DFT results

Calculations on GeO2 (Pa-3) with DFT (r2SCAN) yield a formation energy of -1.6 eV per atom. Measurements on GeO2 (phase not stated) find a formation enthalpy of -580 kJ/mol (298 K).
Calculations on TaCrMnC2P (P63mc) with DFT (r2SCAN) yield a formation energy of -0.4 eV per atom.
With DFT (r2SCAN), we obtain for Mg4Si (Pmmm) a formation energy of 0.0 eV per atom.
With r2SCAN+rVV10, we obtain for TcCCl7 (P-1) a formation energy of -0.6 eV per atom.
Calculations on Bi2Mg9Te6 (C2) with r2SCAN+rVV10 yield a formation energy of -0.8 eV per atom.
With DFT (r2SCAN), we obtain for InTa3N6 (Pbcm) a formation energy of -0.8 eV per atom.
With hybrid DFT (HSE06), we obtain for CuBO2 (I-42d) a formation energy of -1.6 eV per atom.
With DFT (r2SCAN), we obtain for BaBiCuF7 (C2/m) a formation energy of -2.9 eV per atom.